- orthorhombic HgCu₂SiSe₂Te₂ (space group Fmm2), antimony-for-mercury substitution, 1 in 4: DFT (PBEsol) ΔE_sub 1.0 eV
- monoclinic Ti-Al compound TiAl₇ (space group C2/m), niobium-for-titanium substitution, 1 in 9: MACE-MPA-0 (machine-learned potential) ΔE_sub 0.1 eV
- orthorhombic Sr₂Au₃Ga₄Sb (strontium gold gallium antimonide) (space group C222), indium-for-gallium substitution (site 1 of 3), 1 in 12: r2SCAN meta-GGA ΔE_sub 0.1 eV
- monoclinic Ag₂TeS₂Se (space group Cc), polonium-for-tellurium substitution, 1 in 8: r2SCAN+SOC (remark: doubtful: it includes the strain energy of another functional's geometry) ΔE_sub 0.3 eV